DFT results

N(Si)2 dangling-bond defect near the Si(001)/Si<sub>3</sub>N<sub>4</sub> interface, 0.1 Å into the Si from interface 2, total charge +1, reaction: N-H → bare N + H in a nearby bond
functional: hybrid DFT (HSE06)
remark: one path at one site in one model; not checked against measurements
energy of the transition state relative to the neutral passivated site alone and a hole at the valence edge of Si: 2.88 eV

scission of the Si-N bond of Si(NH<sub>2</sub>)F<sub>2</sub>-NH<sub>2</sub> (a Si3N4 model cluster) by HF<sub>2</sub>⁻ in aqueous solution, 3 additional explicit water molecules, 1 M etchant, associative mechanism
functional: ωB97M-V/C-PCM//B3LYP-D4
remark: this method missed its lab check; ωB97M-V's Si-N barriers are far below those from measured etch rates
Gibbs free energy barrier at 25 °C (largest rise from the reactants or any preceding minimum): 45.7 kJ mol⁻¹
log10 of the reaction rate per bond in 1/s from the Eyring equation at 25 °C with 1 M etchant: 4.8

hydroxylated monoclinic ZrO<sub>2</sub> (-111) facet with 4.5 μ-OH groups per nm², surface Zr atom (bonded to 6 O, and to N of the adsorbate; 1.5 Å below the adsorbate-free surface's top heavy atom) beside intact adsorbed pyridine, surface coverage 0.75 nm⁻²
functional: r2SCAN ΔSCF on r2SCAN+rVV10 geometries
remark: its lab check passed, but had no case like this; less sure for a transition metal in a compound
Zr 3d5/2 CLS relative to the substrate component: -0.21 eV
initial-state contribution to the substrate-referenced zirconium 3d5/2 binding-energy shift: -0.29 eV
final-state (screening) contribution to the Zr 3d5/2 binding energy shift from the substrate line: 0.08 eV

the reaction AlH(EtCp)* → AlH* + (EtCp)* on Al-terminated RuAl(100)
functional: RPBE//rev-vdW-DF2
remark: this method puts whole depositions too far uphill
energy change of the surface reaction, each species adsorbed on its own: -0.05 eV

0.5 ML O(3-fold hollow)/Mo(110)-(2×1), C atom (bonded to 3 H and N; one of 2 alike) of intact adsorbed 1,3-dimethylimidazol-2-ylidene, surface coverage 0.89 nm⁻²
functional: RPBE ΔSCF on r2SCAN+rVV10 geometries
remark: its lab check passed, but had no case like this
C 1s binding energy (referenced to the Fermi level, calibrated to one measured line): 286.15 eV

3C-SiC in F-43m, #216, Pt<sub>i</sub> diffusion, path: the lowest for long-range travel, charge 0
functional: hybrid DFT (HSE06)
remark: not checked against measurements
migration energy: 2.26 eV
pressure derivative of the migration barrier, dE_m/dP: 1.1 Å³
rate of change of the diffusion barrier with equibiaxial tensile strain in the (001) plane, lowest value over orientations: -73 meV/%
maximum ∂E<sub>m</sub>/∂ε<sub>biax</sub> over orientations, (001) plane, tensile strain positive: 6 meV/%
(∂E<sub>m</sub>/∂ε)_min over orientations, uniaxial stress along [110], tension positive: -199 meV/%
highest change in migration barrier per unit tensile strain over all orientations, uniaxial stress along [110]: 121 meV/%

hydroxylated α-cristobalite SiO<sub>2</sub>(101) (single silanols, 4.9 OH/nm²), band of the antisymmetric Si-O stretch of O bonded to two Si (one mode per cell) at the reacting site after the step O-H* + SiMe3Cl → O-SiMe2Cl* + CH4, computational cell 1.6 nm² in area
functional: DFT (PBEsol)
remark: the product may have lower forms
average interatomic distance in the bonds that stretch: 1.629 Å

InGaZnO4 (R3m) with Ta on 11.1% of the Ga sites (1.4×10²¹ cm⁻³), crystal with Ga and Zn in separate layers, periodic array of neutral dopants, at the undoped r2SCAN lattice, no spin-orbit coupling
functional: HSE06 on r2SCAN geometries
remark: not checked against measurements
band velocity at the Fermi surface normalized to the undoped band's (corrected for the dopant array's band folding): 1.02
spectral weight retained by the unfolded band at E<sub>F</sub>: 95 %
Ta contribution to the band at the Fermi level: 2.1 %
host band weight on the substitution site before doping (at the Fermi surface): 2.1 %

gas-phase dissociative electron attachment e⁻ + InCl(NMe2) → InCl + NMe2⁻
functional: ωB97M-V//ωB97X-D3(BJ)
remark: not checked against measurements
0 K thermochemical limit for the reaction: 0.04 eV

HNEtMe adsorbed on bare TiN(100), non-dissociative adsorption, θ = 0.86 nm⁻²
functional: rev-vdW-DF2
remark: the same calculation in r2SCAN+rVV10 missed its lab check
adsorption energy, negative when adsorption is favourable: -1.04 eV

diamond cubic Si in Fd-3m, #227, N in an interstitial position, charge -1, atom: N with 2 Si at 1.64 Å, part of the defect
functional: HSE06 ΔSCF on r2SCAN geometries
remark: such values missed their lab check; one k-point can split like atoms by about 0.3 eV
N 1s binding energy minus that of nitrogen substituting for silicon in charge state -1: -2.54 eV

the gas-phase dissociation InMe3(NCMe)⁺ → InMe3 + MeCN⁺, NCMe: acetonitrile
functional: ωB97M-V//ωB97X-D3(BJ)
remark: not checked against measurements
dissociation energy (T = 0 K): 5.10 eV